Formula  Symmetry  Theory  Result
FeLaS$_{3}$  Pm$\bar{3}$m  PET-OMat-S (machine-learned potential)  cell volume per atom 19.0 Å3/atom
AlGa$_{4}$Sb$_{5}$  I$\bar{4}$m2  PBE  D$_{calc}$ 5.046 g/cc; average distance from each atom to its closest neighbor 2.693 angstrom; lattice parameter a 4.408 angstrom; unit-cell parameter c 30.98 angstrom; average distance from the Sb site to its 4 nearest neighbors 2.694 angstrom